La5YAu4Cd2 intermetallic (I4mm) by MACE-MPA-0 (machine-learned potential) => lowest optical phonon frequency at Γ (imaginary shown as negative) 12.60 1/cm
lanthanum rhodium phosphide (LaRhP) (I41md), -0.8% axial strain in the [110] direction by r²SCAN => mean atomic volume 20.5 Å³ per atom